First-principles data

Q: What does r²SCAN+rVV10 give for C12H10N4 [P21/c]?
A: The C11 is 16.9 GPa, the C12 is 6.8 GPa, the C13 is 8.0 GPa, the C22 is 21.5 GPa, the C23 is 16.0 GPa and the C33 is 43.0 GPa.

Q: What does DFT-r2SCAN give for Mg$_{12}$ZnIn$_{3}$ [P4/mmm]?
A: The unscreened free-carrier plasma energy ħω_p is 7.17 eV, the unscreened plasma energy (minimum over polarisation directions) is 6.67 eV, the energy of the lowest-lying plasmon is 11.38 eV, the −ε$_{1}$/ε$_{2}$ at 633 nm is 2.1, the fraction of incident sunlight absorbed by an opaque specimen is 15 % and the visible light transmittance of a 10 nm film is 20 %.

Q: What does DFT-r2SCAN give for CaY$_{2}$Pd$_{2}$ [P4/mbm]?
A: The N(E$_{F}$) is 0.88 per eV per atom.

Task: estimate the r²SCAN+rVV10 result for CaErInCl$_{6}$ [P-31c] (remark: 4f levels left out).
Answer: E_above_hull 29 meV/atom and mass per unit volume 3.23 g/cm^3

Q: What does r²SCAN+U give for Zn$_{2}$MnV$_{3}$O$_{8}$ [C2/m]?
A: The linear pressure coefficient of E$_{g}$ is 3.9 meV/GPa, the theoretical volume deformation potential of the band gap a$_{V}$ is -0.72 eV, the theoretical direct-gap volume deformation potential a$_{V}$ is -0.62 eV, the slope of ln(magnetic moment) vs. ln(volume) is 0.23 and the bulk modulus B is 184 GPa.

Q: What does DFT-r2SCAN give for YSn$_{4}$ [Imma]?
A: The worst-axis ρ$_{0λ}$ is 18.4 ×10⁻¹⁶ Ω m².

Q: What does DFT-r2SCAN give for Ti$_{5}$Ir$_{4}$Zn [P4/mmm]?
A: The mean imaginary part of the interband dielectric function from 800 to 2500 nm is 34.

Q: What does DFT-r2SCAN give for Gd$_{2}$YN$_{3}$ [P-3m1]?
A: The real part ε$_{1}$ of the complex permittivity for 633 nm light is 7.4 and the ε$_{2}$ at 633 nm is 5.4.